Computed values

Formula; Symmetry; Case; Functional; Remark; 200 K lattice thermal conductivity [W m-1 K-1]; 400 K lattice thermal conductivity [W m-1 K-1]; 600 K lattice thermal conductivity [W m-1 K-1]
zinc blende AlP; F-43m, #216; interstitial Mg atom (Mg_i), 1E20 defects/cc, defect charge +2, free-carrier scattering off; PBEsol (partly with r2SCAN force constants) + T-matrix and Boltzmann transport; "the same calculation in r2SCAN missed its lab check on dopants that give free carriers; the defect's scattering is probably a little low"; 83.6; 40.6; 27.1
BN; F-43m; La on B's site, charge +2, no free-carrier scattering, 1e20 defects/cm³; r2SCAN + T-matrix and Boltzmann transport; "this method missed its lab check on dopants that give free carriers; the defect's scattering is probably a little low"; 308; 230; 205
hexagonal GaN; -; substitutional Nb on the Ga site (NbGa), 1×10²⁰ defects per cm³ in the +1 charge state, 1 unpaired spin each, without phonon-carrier scattering, isotropic average; r2SCAN + T-matrix and Boltzmann transport; "this method missed its lab check on dopants that give free carriers; the defect's scattering is probably a little low; leaves out scattering by the defect's spin or reorientation"; 135; 84.9; 63.1
diamond (C); -; I at a substitutional site (IC), charge state +2, 1 unpaired electron, free-carrier scattering neglected, defect concentration 1 × 10²⁰ cm⁻³; r2SCAN + T-matrix and Boltzmann transport; "this method missed its lab check on dopants that give free carriers; leaves out scattering by the defect's spin or reorientation"; 430; 316; 308
zinc blende AlSb; -; substitutional La on the Al site (LaAl), 1×10²⁰ cm⁻³ neutral defects, lanthanum relaxed off-site into a vacancy–interstitial-like configuration; PBEsol (partly with r2SCAN force constants) + T-matrix and Boltzmann transport; the same calculation in r2SCAN missed its lab check; 16.1; 9.92; 7.40
w-AlN; -; substitutional Ta on the Al site (TaAl), 1×10²⁰ defects per cm³ in the +1 charge state, 1 unpaired spin each, without phonon-carrier scattering, isotropic average; PBEsol (partly with r2SCAN force constants) + T-matrix and Boltzmann transport; "the same calculation in r2SCAN missed its lab check on dopants that give free carriers; the defect's scattering is probably a little low; leaves out scattering by the defect's spin or reorientation; from a small supercell, whose images affect the defect strongly; the force constants are rough; sensitive to a small gap between the defect's levels"; 115; 79.8; 60.4
sphalerite ZnTe; -; substitutional Mg on the Zn site (MgZn), neutral, defect concentration 1 × 10²⁰ cm⁻³; PBEsol (partly with r2SCAN force constants) + T-matrix and Boltzmann transport; "the same calculation in r2SCAN missed its lab check; the change in the bonds probably reaches beyond the atoms calculated"; 26.6; 12.8; 7.80
bixbyite In2O3; Ia-3, #206; substitutional P on the O site (PO), q = +3, P relaxed off-site to a vacancy–interstitial-like geometry, no electron–phonon scattering, defect density 1e20 cm⁻³; PBEsol (partly with r2SCAN force constants) + T-matrix and Boltzmann transport; "the same calculation in r2SCAN missed its lab check on dopants that give free carriers; the defect's scattering is probably a little low"; 8.77; 5.39; 4.13
diamond-cubic Ge; Fd-3m, #227; Ta at a substitutional site (TaGe), q = +1, Ta relaxed off-site to a vacancy–interstitial-like geometry, no electron–phonon scattering, defect density 1e20 cm⁻³; r2SCAN + T-matrix and Boltzmann transport; this method missed its lab check on dopants that give free carriers; 37.3; 22.1; 16.3
beta-Ga2O3; C2/m, #12; interstitial Ni atom (Ni_i), orientation-averaged, defect charge +2, spin moment 2 μ_B, concentration 1·10²⁰ cm⁻³, neglecting scattering by free electrons and holes; HSE06 (partly with r2SCAN force constants) + T-matrix and Boltzmann transport; "the same calculation in r2SCAN missed its lab check on dopants that give free carriers; the defect's scattering is probably a little low; leaves out scattering by the defect's spin or reorientation"; 18.3; 9.53; 6.62
zinc blende GaP; F-43m, #216; interstitial As atom (As_i), 1E20 defects/cc, defect charge -1, free-carrier scattering off; r2SCAN + T-matrix and Boltzmann transport; "this method missed its lab check on dopants that give free carriers; the defect's scattering is probably a little low"; 31.6; 19.0; 14.2
monoclinic HfO2; -; substitutional P on the O site (PO), mean over crystal directions, 1×10²⁰ cm⁻³ defects of net charge +1, phosphorus displaced on relaxation to a quasi-interstitial position by the empty threefold oxygen site, scattering by free electrons and holes omitted; r2SCAN + T-matrix and Boltzmann transport; "this method missed its lab check on dopants that give free carriers; the defect's scattering is probably a little low; the host's anharmonic force constants fit less well than usual"; 14.4; 7.88; 5.61
beta-Si3N4; -; substitutional P on the N site (PN), N site (Wyckoff 6h), charge state -2, off-centre P, phonon scattering by free carriers excluded, 1×10²⁰ defects cm⁻³, averaged over directions; HSE06 (partly with r2SCAN force constants) + T-matrix and Boltzmann transport; "the same calculation in r2SCAN missed its lab check on dopants that give free carriers; the defect's scattering is probably a little low; this method makes the pure crystal's conductivity far too high"; 119; 63.4; 46.0
zinc-blende GeSi; F-43m; Rh on Ge's site, ordered model, neutral, 1 unpaired electron, 1e20 defects/cm³; PBEsol (partly with r2SCAN force constants) + T-matrix and Boltzmann transport; "the same calculation in r2SCAN missed its lab check; leaves out scattering by the defect's spin or reorientation; rough, as its electronic state depends on the k-points; the real, disordered material conducts heat much less well"; 41.8; 26.4; 20.1
ZnInGaO4; R3m, #160; substitutional Pt on the Ga site (PtGa), ordered structure, charge state -1, off-center Pt, free-carrier scattering neglected, defect concentration 1 × 10²⁰ cm⁻³, directionally averaged; PBEsol (partly with r2SCAN force constants) + T-matrix and Boltzmann transport; "the same calculation in r2SCAN missed its lab check on dopants that give free carriers; the defect's scattering is probably a little low; the real, disordered material conducts heat much less well"; 24.5; 12.1; 8.22